Task: estimate the DFT-LDA result for ZrTeSeCl2 (space group Cm) (remark: doubtful: it includes the strain energy of another functional's geometry).
Answer: ΔE_mix vs. C2/m ZrSe2Cl2 and C2/m ZrTe2Cl2 -0.796 meV per atom